Calculated properties

1. a-InZnO (In:Zn = 1:2), O atom (bonded to 3 In and 1 Zn; 3.41 Å from the defect) at an O vacancy (charge 0; the missing O was bonded to 4 Zn; nearest metals Zn at 1.6 Å, Zn at 1.7 Å, Zn at 1.8 Å, Zn at 2.4 Å and Zn at 3.4 Å): r²SCAN (remark: not checked against measurements; a learned potential made the glass; with the core hole its sign may differ) ΔE_B(O 1s, initial state) with respect to the pristine-film O average 0.21 eV, initial-state O 1s core-level binding energy shift relative to the same atom in the defect-free structure -0.10 eV
2. a-GaZnO (Ga:Zn = 5:1), O atom (bonded to 2 Ga and 2 Zn; 3.02 Å from the defect) at an O vacancy (charge 0; the missing O was bonded to 3 Ga; nearest metals Ga at 1.5 Å, Ga at 1.8 Å, Ga at 2.4 Å, Zn at 3.2 Å and Ga at 3.5 Å): r²SCAN (remark: not checked against measurements; a learned potential made the glass; with the core hole its sign may differ) ΔE_B(O 1s, initial state) with respect to the pristine-film O average 0.07 eV, initial-state O 1s core-level binding energy shift relative to the same atom in the defect-free structure -0.04 eV
3. amorphous In-Ga-Zn-O (In:Ga:Zn = 2:3:1), O atom (bonded to 2 Ga and 1 Zn; 3.81 Å from the defect) at interstitial H (charge +1; as a hydroxyl; nearest metals Ga at 2.6 Å, Ga at 2.6 Å, In at 2.7 Å, Zn at 2.8 Å and Ga at 2.8 Å): r²SCAN (remark: not checked against measurements; a learned potential made the glass; includes a lasting rearrangement of the glass; without the cell's charged background, about 0.2 eV higher per unit of positive charge; with the core hole its sign may differ) ΔE_B(O 1s, initial state) with respect to the pristine-film O average 0.12 eV, initial-state O 1s core-level binding energy shift relative to the same atom in the defect-free structure 0.08 eV
4. a-InGaO (In:Ga = 2:1), O atom (bonded to 3 In; 1.54 Å from the defect) at an O vacancy (charge +2; the missing O was bonded to 3 In; nearest metals In at 1.8 Å, In at 2.1 Å, In at 2.5 Å, In at 3.3 Å and Ga at 3.3 Å): r²SCAN (remark: not checked against measurements; a learned potential made the glass; includes a lasting rearrangement of the glass; without the cell's charged background, about 0.2 eV higher per unit of positive charge; with the core hole its sign may differ) ΔE_B(O 1s, initial state) with respect to the pristine-film O average -0.17 eV, initial-state O 1s core-level binding energy shift relative to the same atom in the defect-free structure 0.46 eV
5. a-InGaO (In:Ga = 1:5), O atom (bonded to 1 In and 2 Ga; 3.73 Å from the defect) at an O vacancy holding two H (charge +2; as one H on metal and a hydroxyl; the missing O was bonded to 3 Ga; nearest metals Ga at 1.8 Å, Ga at 2.1 Å, Ga at 2.1 Å, Ga at 3.1 Å and Ga at 3.6 Å): r²SCAN (remark: not checked against measurements; a learned potential made the glass; without the cell's charged background, about 0.2 eV higher per unit of positive charge; with the core hole its sign may differ) ΔE_B(O 1s, initial state) with respect to the pristine-film O average 0.30 eV, initial-state O 1s core-level binding energy shift relative to the same atom in the defect-free structure 0.17 eV
6. a-InZnO (In:Zn = 5:1), O atom (bonded to 3 In; 2.24 Å from the defect) at an O vacancy (charge +2; the missing O was bonded to 3 In; nearest metals In at 2.5 Å, In at 2.6 Å, In at 2.6 Å, In at 3.4 Å and In at 3.4 Å): r²SCAN (remark: not checked against measurements; a learned potential made the glass; without the cell's charged background, about 0.2 eV higher per unit of positive charge; with the core hole its sign may differ) ΔE_B(O 1s, initial state) with respect to the pristine-film O average 0.32 eV, initial-state O 1s core-level binding energy shift relative to the same atom in the defect-free structure 0.49 eV
7. amorphous In-Ga-Zn-O (In:Ga:Zn = 3:2:1), O atom (bonded to 4 In; 3.04 Å from the defect) at an O vacancy (charge 0; the missing O was bonded to 2 In and 1 Ga; nearest metals In at 1.5 Å, In at 1.8 Å, Ga at 2.2 Å, In at 3.6 Å and Ga at 3.7 Å): r²SCAN (remark: not checked against measurements; a learned potential made the glass; the structure isn't a minimum in HSE06; with the core hole its sign may differ) ΔE_B(O 1s, initial state) with respect to the pristine-film O average 0.14 eV, initial-state O 1s core-level binding energy shift relative to the same atom in the defect-free structure 0.06 eV
8. a-InZnO (In:Zn = 2:1), O atom (bonded to 4 In; 3.00 Å from the defect) at an O vacancy with one H 3.7 Å away (charge -1; as H on metal; the missing O was bonded to 1 In and 2 Zn; the metals nearest to the vacant site are Zn at 1.7 Å, In at 1.8 Å, Zn at 1.8 Å, Zn at 3.0 Å and In at 3.4 Å): r²SCAN (remark: not checked against measurements; a learned potential made the glass; it may ionize in a larger cell; metals trap two of the electrons, and in HSE06 such forms are almost never as stable as charge +1; without the cell's charged background, about 0.2 eV higher per unit of positive charge; with the core hole its sign may differ) ΔE_B(O 1s, initial state) with respect to the pristine-film O average -0.08 eV, initial-state O 1s core-level binding energy shift relative to the same atom in the defect-free structure -0.31 eV
9. a-GaZnO (Ga:Zn = 1:1), O atom (bonded to 2 Ga and 1 Zn; 3.42 Å from the defect) at an O vacancy (charge +2; the missing O was bonded to 2 Ga and 1 Zn; nearest metals Ga at 2.7 Å, Ga at 3.2 Å, Ga at 3.3 Å, Zn at 3.4 Å and Ga at 3.5 Å): r²SCAN (remark: not checked against measurements; a learned potential made the glass; includes a lasting rearrangement of the glass; without the cell's charged background, about 0.2 eV higher per unit of positive charge; with the core hole its sign may differ) ΔE_B(O 1s, initial state) with respect to the pristine-film O average 0.14 eV, initial-state O 1s core-level binding energy shift relative to the same atom in the defect-free structure -0.22 eV
10. a-InGaO (In:Ga = 3:1), O atom (bonded to 3 In and 1 Ga; 3.84 Å from the defect) at interstitial H (charge -1; as a hydroxyl; nearest metals In at 2.4 Å, In at 2.6 Å, In at 2.8 Å, In at 2.8 Å and In at 3.5 Å): r²SCAN (remark: not checked against measurements; a learned potential made the glass; it may ionize in a larger cell; metals trap two of the electrons, and in HSE06 such forms are almost never as stable as charge +1; includes a lasting rearrangement of the glass; without the cell's charged background, about 0.2 eV higher per unit of positive charge; with the core hole its sign may differ) ΔE_B(O 1s, initial state) with respect to the pristine-film O average 0.16 eV, initial-state O 1s core-level binding energy shift relative to the same atom in the defect-free structure -0.26 eV
11. amorphous In-Ga-Zn-O (In:Ga:Zn = 1:1:2), O atom (bonded to 1 Ga and 2 Zn; 3.37 Å from the defect) at interstitial H (charge -1; as H on metal; nearest metals Zn at 1.6 Å, Zn at 1.9 Å, Ga at 2.5 Å, Zn at 2.6 Å and Ga at 3.0 Å): r²SCAN (remark: not checked against measurements; a learned potential made the glass; usually not the lowest form at this charge; without the cell's charged background, about 0.2 eV higher per unit of positive charge; with the core hole its sign may differ) ΔE_B(O 1s, initial state) with respect to the pristine-film O average 0.12 eV, initial-state O 1s core-level binding energy shift relative to the same atom in the defect-free structure 0.05 eV
12. amorphous In-Ga-Zn-O (In:Ga:Zn = 1:4:1), O atom (bonded to 1 In and 2 Ga; 3.75 Å from the defect) at interstitial H (charge -1; as a hydroxyl; nearest metals Ga at 2.3 Å, Ga at 2.5 Å, Ga at 2.5 Å, Ga at 2.9 Å and In at 3.3 Å): r²SCAN (remark: not checked against measurements; a learned potential made the glass; metals trap two of the electrons, and in HSE06 such forms are almost never as stable as charge +1; includes a lasting rearrangement of the glass; without the cell's charged background, about 0.2 eV higher per unit of positive charge; with the core hole its sign may differ) ΔE_B(O 1s, initial state) with respect to the pristine-film O average -0.22 eV, initial-state O 1s core-level binding energy shift relative to the same atom in the defect-free structure 0.14 eV